Calculated properties

According to LAK on r²SCAN geometries, an O atom (bonded to 2 In and 1 Ga; 2.57 Å from the defect) at an O vacancy (charge 0; the missing O was bonded to 3 In and 1 Zn; nearest metals In at 1.4 Å, In at 2.0 Å, In at 2.7 Å, Zn at 2.7 Å and Ga at 3.1 Å) in a-InGaZnO₄ (cooling rate 3 K/ps) (remark: such values missed their lab check; a learned potential made the glass; it may ionize in a larger cell; the sign means little, as η is near 1) has a ¹⁷O NMR quadrupolar coupling parameter C_Q of -4.36 MHz.